DFT results

amorphous InGaZnO4, O atom (neighbours Ga at 1.87 Å (which has 3 O), Zn at 1.98 Å (4 O), Zn at 2.01 Å (4 O), Zn at 2.11 Å (6 O); 2.68 Å from the defect) at an O vacancy (charge +1; the missing O was bonded to 1 In, 1 Ga and 1 Zn; nearest metals Ga at 1.7 Å, Zn at 2.1 Å, In at 2.2 Å, Zn at 2.8 Å and Zn at 3.0 Å) by r2SCAN (remark: not checked against measurements; a learned potential made the glass; this form is never the stable one in HSE06) → A_iso(¹⁷O) -33.7 MHz, oxygen-17 principal hyperfine parameter A of smallest magnitude -23.7 MHz, intermediate-magnitude ¹⁷O A-tensor principal component -23.9 MHz, largest-magnitude principal component of the oxygen-17 hyperfine interaction -53.4 MHz